Simulation summary

CsFeO2 (space group Pnma)
functional: r2SCAN+U
theoretical least direct gap: 3.68 eV

Li4Ba3Bi2As2 (space group Immm)
functional: r2SCAN+rVV10
density: 5.68 g/cm³
energy above competing phases: 6 meV/atom
cohesive energy: 3.25 eV/atom
states at Fermi level: 0.07 per eV per atom